First-principles data

r2SCAN + Landauer transport gives Al at the Σ9 (114)[1-10] symmetric tilt boundary in body-centred cubic Mo (substituting for Mo, 1.19 solute atoms per nm²) (remark: this method missed its lab check on pure metals' clean boundaries; may not be converged) a specific resistance added to the clean boundary's of -0.021 fΩ m², a specific resistance of 0.870 fΩ m², a mean electron reflection probability of 51.7 % and a Landauer conductance per area of 0.5942 ×10¹⁵ S/m².